First-principles data

cerium-doped tetragonal-phase HfO2 (P42/nmc), doping level 25% of cation sites, no applied stress, one SQS realization with cell contents Hf24Ce8O64
functional: PBEsol
remark: the same calculation in r2SCAN+rVV10 missed its lab check; the tetragonal cell is distorted, and is tetragonal only on average
energy relative to the polar orthorhombic Pca2_1 phase: 10.2 meV per formula unit

gas-phase ion-pair formation e⁻ + AlMe(SiH3) → Al(SiH3)⁺ + CH3⁻ + e⁻
functional: B2GP-PLYP-D3(BJ)//ωB97X-D3(BJ)
remark: not checked against measurements
thermochemical reaction threshold ΔE(0 K): 9.36 eV

interstitial C at the asymmetric 61.9° grain boundary (1 -5 5)/(-7 -1 1) (Σ17) in bcc Mo, site ranked 3 of 64 from the most stable by a learned potential, 0.71 solute atoms per nm²
functional: r²SCAN
nearest-neighbour C–Mo spacing (minimum): 2.19 Å
QTAIM (Bader) atomic charge of the C solute: -1.47 e
Voronoi cell volume of the C solute: 10.5 Å³

D022 Al3Nb(112) with a flat, clean surface, primitive surface cell
functional: r2SCAN + Boltzmann transport
remark: this method missed its lab check on pure metals
1 - p (0 for a specular surface): 0.693
thickness-normalized surface resistivity contribution, Δρ·t per surface, thick film, current-direction average: 110.66 μΩ cm nm
one surface's contribution to (ρ − ρ0)d in a thick film with current along [11-1]: 165.72 μΩ cm nm
one surface's contribution to (ρ − ρ0)d in a thick film with current along [1-10]: 56.00 μΩ cm nm
complement of the specularity parameter, 1 - p, before structural relaxation (0 for specular scattering): 0.683
fully diffuse value of one surface's contribution to (ρ − ρ0)d in a thick film: 159.58 μΩ cm nm

NH3(ads) → NH2(ads) + H(ads) on acetylacetonate-covered Ir(111) (3.1 ligands/nm²), 1.61 nm² cell, acac: acetylacetonate
functional: rev-vdW-DF2
remark: this method missed its lab check on clean surfaces' barriers; the layer has a lower arrangement that the search missed; the layer rearranges into a lower form than its reference; the search may have missed a lower arrangement of the layer
energy of the activated complex relative to the reactant in the gas phase: 0.38 eV

gas-phase reaction Cu(hfac)2(NHMe2) → Cu(hfac)2 + HNMe2, hfac: hexafluoroacetylacetonato
functional: a collision-limit estimate on ωB97M-V//PBE0-D3(BJ)
remark: not checked against measurements
log10 of an upper bound on the high-pressure rate constant in s⁻¹ at 200 °C: 8.8
log10 of an upper bound on the high-pressure rate constant in s⁻¹ at 300 °C: 10.4
log10 of an upper bound on the high-pressure rate constant in s⁻¹ at 400 °C: 11.6

NH2* → NH* + H* on Rh(111) precovered with 7.9 × 10¹⁴ NH cm⁻², 1.01 nm² surface supercell
functional: harmonic transition-state theory on rev-vdW-DF2
remark: this method missed its lab check on clean surfaces' barriers; the barrier may be too high, as the path starts above the reactants' lowest state
log10 kb (s⁻¹ per site, unit coverages) at 300 °C: 6.1

amorphous InGaZnO4 quenched at 270 K/ps, In atom (bonded to 5 O; 3.58 Å from the defect) at interstitial H (charge +1; as a hydroxyl; nearest metals In at 2.7 Å, Zn at 2.8 Å, In at 2.8 Å, In at 3.1 Å and In at 3.1 Å)
functional: HSE06 on r2SCAN geometries
remark: such values missed their lab check, which had only other elements; a learned potential made the glass; includes a lasting rearrangement of the glass; the sign means little, as η is near 1
¹¹⁵In quadrupolar coupling constant C_Q: 289 MHz